DFT results

one Ga atom on free-standing monolayer 1H-NbS2 with two S vacancies, one in each face and as close as they can be
functional: RPBE on rev-vdW-DF2 geometries
remark: not checked against measurements
E<sub>b</sub> for penetration through the sheet, from the landing site: 1.53 eV

aqueous cleavage of the Si-Sb bond of SiH2(OH)-SbH2 (a cluster model of antimony-doped silicon) by F⁻, explicit solvation by 3 further H2O, 1 mol dm⁻³ etchant, by an associative mechanism
functional: ωB97M-V/SMD//B3LYP-D4
remark: this method missed its lab check
reactant complex (RC) electronic energy relative to infinitely separated reactants: -45.1 kJ/mol
electronic energy of the Si–F bond-forming first transition state with respect to the separated reactants: -26.4 kJ/mol
electronic energy of adduct IM1 with respect to the separated reactants: -51.0 kJ/mol
ΔE<sub>elec</sub> of the Si–Sb bond-breaking transition state TS2 vs. separated reactants: -39.0 kJ/mol
electronic energy ΔE of intermediate 2 (after bond scission, with a new group bound to the centre) referenced to the free reactants: -63.2 kJ/mol
ΔE<sub>el</sub> of the H-transfer transition state TS3 vs. separated reactants: -27.5 kJ/mol

hydroxylated monoclinic ZrO2(-111), with 4.5 bridging OH per nm², reaction O-H* + O-Zr(NMe2)3* → (O)2Zr(NMe2)2* + HNMe2 (later ligand exchange; following O-H* + Zr(NMe2)4 → O-Zr(NMe2)3* + HNMe2; the grafted Zr is bonded to two O of the surface), 1.33 nm² cell
functional: RPBE//r2SCAN+rVV10
remark: r2SCAN+rVV10 missed its lab check on barriers; other bonds change too
effective energy barrier including the desorption step (largest climb from any state to any later state): 0.85 eV

pristine Ru(0001), reaction Ru(dmpd)2 → C14H21Ru* + H* (by C-H scission; Ru(dmpd)2 = bis(2,4-dimethylpentadienyl)ruthenium) at a full inhibitor layer of bis(dimethylamino)dimethylsilane (bound by SiMe2(NMe2)2 → SiC6H17N2* + ½ H2; 1.9 per nm²), less one molecule per cell,, 1.57 nm² surface unit cell, gas-phase pressure of 10 Pa
functional: transition-state theory on r2SCAN+rVV10
remark: not checked against measurements; a higher saddle may lie on the way; a spectator ligand has slipped on or left its metal; an unconfirmed saddle; assumes that the H is carried off; the inhibitors move aside, over an unknown barrier; with estimated vibrations
lg(r<sub>net</sub> / s⁻¹) per site, competing pathways excluded, T = 150 °C: 4.2
lg(r<sub>net</sub> / s⁻¹) per site, competing pathways excluded, T = 250 °C: 4.1
lg(r<sub>net</sub> / s⁻¹) per site, competing pathways excluded, T = 350 °C: 4.1

ClF<sub>3</sub> adsorbed on TiN(111) with a full monolayer of NH at the next N lattice sites, coverage 1.08 per nm², reacted: split into F2Cl (on Ti) and F (on Ti), 1 Cl-F bond opened
functional: r2SCAN+rVV10
remark: an idealized termination
E<sub>ads</sub>,nl (nonlocal dispersion part of the adsorption energy): -0.11 eV

the aqueous cleavage of the Ga-P bond of Ga(OH)2(H2O)-PH2 (a cluster model of GaP) by HF, 6 further explicit waters, etchant at 1 mol/L, a path on which the metal first binds the new group
functional: LC-ωPBE-D3(BJ)/SMD//B3LYP-D4
remark: this method missed its lab check; the change with temperature is unreliable; the metal has fewer neighbors than in many solids, so may react far more easily than its film; the metal may hold too few waters; ωB97M-V's barriers on metals are below measured ones
log10 of the Eyring rate constant per bond (s⁻¹) at 80 °C and 1 M etchant: 4.4

hydrogen-passivated Si(100)-2×1 surface with a single H on every dimer atom, surface Si atom (bonded to H and 2 Si, and to Al of the adsorbate; 0.2 Å above the adsorbate-free surface's top heavy atom) beside reacted AlMe2(OiPr) (inserted into a surface Si-Si bond), adsorption density 0.85 nm⁻²
functional: r2SCAN ΔSCF on r2SCAN+rVV10 geometries
remark: its lab check passed, but had no case like this; other products may be lower
Si 2p3/2 BE (vs. E<sub>vac</sub> of the adsorbate-free surface, one-point calibration to experiment): 103.51 eV
Si 2p3/2 chemical shift referenced to the substrate's own Si 2p3/2 line: -0.34 eV
initial-state term of ΔE<sub>B</sub>(Si 2p3/2) relative to the substrate line: -0.66 eV
final-state (screening) contribution to the Si 2p3/2 binding energy shift from the substrate line: 0.32 eV

P-4m2 Si<sub>3</sub>Ge doped with 1.5×10²¹ cm⁻³ Al (4.17% of the Si sites), ordered alloy, periodic array of neutral dopants, site beside 2 Si and 2 Ge, at the undoped r2SCAN lattice, site symmetry mm2, no spin-orbit coupling
functional: TASK on r2SCAN geometries
remark: not checked against measurements; another form is close in energy, and other methods may prefer it
energy of the conduction valley at 0.33 of the way from Γ to Z relative to the band edge (undoped host): 0.254 eV
change on doping in the energy of the conduction valley at 0.33 of the way from Γ to Z relative to the band edge: 0.007 eV

aqueous cleavage of the Ta-N bond of TaO(OH)2-NHTaO(OH)2 (a cluster model of the oxidised surface of a nitride of Ta) by HO2⁻ (keeping its O-O bond), plus 3 explicit H2O, etchant conc. 1 M, route beginning with attachment of the incoming group to the metal
functional: r2SCAN-D4/SMD//B3LYP-D4
remark: this method missed its lab check; a lower path may exist; the metal has fewer neighbors than in many solids, so may react far more easily than its film; the metal may hold too few waters; ωB97M-V's barriers on metals are below measured ones; forms with a further bridge, which can be much lower, were left out
Gibbs free energy barrier at 25 °C (largest rise from the reactants or any preceding minimum, including off-path minima): 55.8 kJ/mol
log10 of the Eyring rate constant per bond (s⁻¹) at 25 °C and 1 M etchant: 3.0

polar orthorhombic (Pca21) ZrO2 with Ce on 18.8% of the cation sites, stress-free, one quasi-random Zr26Ce6O64 cell, uniform polarization reversal with the polar and spacer layers swapping roles
functional: LDA
remark: not checked against measurements
switching barrier E<sub>b</sub>: 7.4 meV per formula unit
energy of the switched state relative to the initial state, with the dopant sites unchanged: 3.3 meV per formula unit
half the switched polarization along c: 43.4 μC cm⁻²

SiCl<sub>3</sub>N(CH<sub>3</sub>)<sub>2</sub>* → SiCl<sub>2</sub>N(CH<sub>3</sub>)<sub>2</sub>* + Cl* on Ni/Si-terminated NiSi(111)
functional: harmonic transition-state theory on RPBE//rev-vdW-DF2
remark: the saddle is mainly another motion than the bond's breaking; the reactant is unbound in this method, so this means little
decadic logarithm of the forward rate coefficient in s⁻¹ at 200 °C: 7.5
decadic logarithm of the forward rate coefficient in s⁻¹ at 300 °C: 8.4
decadic logarithm of the forward rate coefficient in s⁻¹ at 400 °C: 9.0

t-phase HfO<sub>2</sub> (P42/nmc) with 18.8% Er (cation-site basis) and 4.69% compensating O vacancies (O-site basis), unstressed, disorder represented by a single Hf<sub>26</sub>Er<sub>6</sub>O<sub>61</sub> quasirandom cell
functional: r²SCAN
remark: the same calculation in r2SCAN+rVV10 missed its lab check; the tetragonal cell is distorted, and is tetragonal only on average; the cell is held, and may deform if free; nearer to cubic than to tetragonal
⟨ε^S⟩, static relative permittivity: 29.3
smallest principal static relative permittivity, strain-clamped: 25.7
intermediate principal value of the clamped static dielectric tensor: 27.1
largest principal static dielectric constant at fixed strain: 35.0

amorphous InGaZnO4 (cooled at 3 K/ps), O atom (bonded to 2 In and 1 Zn; 2.93 Å from the defect) at an O vacancy (charge 0; the missing O was bonded to 1 In, 1 Ga and 2 Zn; nearest metals In at 1.5 Å, Ga at 1.8 Å, Zn at 2.2 Å, Zn at 2.7 Å and Ga at 3.5 Å)
functional: HSE06 on r2SCAN geometries
remark: such values missed their lab check; a learned potential made the glass; includes a lasting rearrangement of the glass
oxygen-17 quadrupolar coupling C_Q: 5.60 MHz

Nb_Si in MoSi<sub>2</sub>(112) (tetragonal phase, Si termination, depth 0.5 Å), niobium relaxes away from the ideal site
functional: BEEF-vdW on rescaled rev-vdW-DF2 geometries
remark: the same calculation in rev-vdW-DF2 missed its lab check on pure metals
E<sub>f</sub>(Nb_Si) with respect to solid Nb and Si: 0.95 eV
E<sub>seg</sub> (vs. equivalent site 4.4 Å deep, negative when this site is preferred): -0.65 eV

the aqueous cleavage of the Ge-Si bond of GeH2(SiH3)-SiH3 (a cluster model of SiGe) by water (helped by ethylenediamine), 3 further explicit waters, etchant at 1 mol/L, direct path with no adduct
functional: ωB97M-V/C-PCM//B3LYP-D4
remark: this method missed its lab check; the change with temperature is unreliable; rough, as its top isn't a saddle; ωB97M-V's barriers for Ge and SiGe are far above those from measured etch rates
log10 of the Eyring rate constant per bond (s⁻¹) at 80 °C and 1 M etchant: -10.7

amorphous Ga-Zn oxide (Ga:Zn = 1:2), O atom (bonded to 2 Ga and 2 Zn; 3.02 Å from the defect) at interstitial H (charge +1; as a hydroxyl; nearest metals Zn at 2.3 Å, Zn at 2.4 Å, Ga at 2.5 Å, Zn at 2.5 Å and Zn at 2.6 Å)
functional: r²SCAN
remark: not checked against measurements; a learned potential made the glass; without the cell's charged background, about 0.2 eV higher per unit of positive charge; with the core hole its sign may differ
initial-state O 1s core-level binding energy shift relative to the O average in the defect-free film: 1.04 eV
O 1s binding energy shift without final-state effects, relative to the same atom in the absence of the defect: 0.22 eV